[PBE+D3] cubic Sr3PCl3 (space group Pm-3m): electron effective mass m* = 0.42 m₀
[GGA-PBEsol] orthorhombic CuBiNb2O6 (space group Pmm2) (remark: doubtful: the gap is so narrow that the bands may be inverted): electron effective mass m* = 0.40 m₀
[GGA-PBE] Sn3GeSi2N8 (space group Pm), -2% uniaxial strain along [001]: electron effective mass m* = 0.24 m₀
[DFT-LDA] trigonal tin(IV) oxide (space group P3_121) (remark: doubtful: the cell may not be fully relaxed): electron effective mass m* = 0.23 m₀ [lab value: SnO2 (rutile, P42/mnm): electron mass 0.24 m_e]
[PBEsol+D3(BJ)] orthorhombic HgBe3S2Se2 (space group Pmm2), -2% equibiaxial strain in (010): electron effective mass m* = 0.23 m₀
[GGA-PBE] tetragonal ScGaB2N4 (space group P-42m), uniaxial strain ε = +0.8% along [110]: electron effective mass m* = 1.05 m₀
[rev-vdW-DF2] monoclinic manganous iodide (space group C2/m) (remark: doubtful): electron effective mass m* = 1.38 m₀
[GGA-PBE] beta-cristobalite silicon(IV) oxide (space group Fd-3m), under 4.5 GPa: electron effective mass m* = 0.60 m₀ [lab value: SiO2 (amorphous): electron mass 0.5 m_e (film, tunnelling effective mass, thermally grown thin oxide, Fowler-Nordheim tunnelling)]
[DFT-LDA] trigonal WMoSSe3 (space group P3m1), +2% strain along [11-20], no Poisson relaxation: electron effective mass m* = 0.71 m₀
[WC] MgCdZnSe3 (space group P3m1), on the lattice of MgCdZnS3: electron effective mass m* = 0.13 m₀
[DFT-LDA] monoclinic Ge3SiO8 (space group P2/m), biaxially strained by +2% in the (100) plane, cell otherwise fixed: electron effective mass m* = 0.25 m₀
[GGA-PBEsol] orthorhombic HfZr3O8 (space group Amm2): electron effective mass m* = 0.80 m₀